Q: What does LAK ΔSCF on r²SCAN geometries give for the mean line of the regular Ta atoms inside the electrode in a stack of amorphous HfO2 between TaN(001) electrodes with 4.8 more O per nm² (remark: one small model of the interface; the stack has a lower, rebuilt form)?
A: The difference of the Ta 4f binding energy from that of gaseous TaF5 (the solid's counted from the Fermi level, and the gas's from the vacuum level) is -11.78 eV.

Task: estimate the LAK ΔSCF on r²SCAN geometries result for a Ta atom (bonded to 6 N at 2.14 to 2.26 Å; 4.4 Å into the electrode from the electrode's outer plane) in a stack of amorphous SiO$_{2}$ layer between (001)-oriented TaN electrodes with an additional 4.0 oxygen atoms per square nanometre (remark: atoms' shifts narrowly missed their lab check; one small model of the interface).
Answer: difference of the Ta 4f binding energy from that of gaseous TaF5 (the solid's counted from the Fermi level, and the gas's from the vacuum level) -11.71 eV and core-level Ta 4f binding-energy shift (relative to the mean line inside the electrode) 0.03 eV

Q: What does LAK ΔSCF on r²SCAN geometries give for a Ta atom (bonded to 6 N at 2.17 to 2.27 Å and 1 Ta at 2.71 Å; 2.3 Å into the electrode from the electrode's outer plane) in a stack of amorphous Al$_{2}$O$_{3}$ layer between (001)-oriented TaN electrodes with an additional 4.8 oxygen atoms per square nanometre (remark: atoms' shifts narrowly missed their lab check; one small model of the interface; the stack has a lower, rebuilt form)?
A: The difference of the Ta 4f binding energy from that of gaseous TaF5 (the solid's counted from the Fermi level, and the gas's from the vacuum level) is -12.00 eV and the core-level Ta 4f binding-energy shift (relative to the mean line inside the electrode) is -0.36 eV.